* cubic Ru (#225), fluorine interstitial at a coherent twin boundary (CTB) lying on (111): r2SCAN meta-GGA (remark: not checked against measurements) segregation energy for the most stable site in the planar fault, with negative values meaning binding 0.037 eV, E_seg at the most stable site near the fault, negative for binding -0.035 eV
* vacuum-separated Hf0.5Zr0.5O2 (001) slab containing 8 cation planes and constructed from the non-centrosymmetric orthorhombic structure (space group Pca2_1), polar c axis, alternating Hf and Zr planes, 2 O per 26 Å² cell on each surface replaced by 2 F apiece, surfaces labeled by the as-cut polarization: one-shot HSE06 on r²SCAN+rVV10 orbitals and geometries (remark: not checked against measurements; the film left that phase as it relaxed, and what it became depends on the search; the k-mesh can miss a band edge) ionization potential of the positively poled surface 8.54 eV, VBM depth below the vacuum level of the negative polar face 8.54 eV, electron affinity of the positive polar surface 2.99 eV, EA (negative polar face) 3.00 eV, calculated energy band gap (counting any surface states) 5.5 eV